DFT results

Crystal  Case  Method  Local moment μ(SiH) (within atomic spheres, t = 93.36 fs) [μB]  Local moment μ(SiH) (within atomic spheres, t = 119.26 fs) [μB]  Local moment μ(SiH) (within atomic spheres, t = 149.94 fs) [μB]
H-passivated Si(111) (one H per top-layer Si)  recoil ejection of SiH from the surface, kick 25° from the outward normal at a random open azimuth to the group SiH as a whole, which has 3 Si-Si bonds to the surface and whose Si lies 1.50 Å below the highest atom, 1.15 nm² cell at 0 K, one trajectory after a recoil of 10.03 eV  r²SCAN molecular dynamics  0.25  0.26  0.28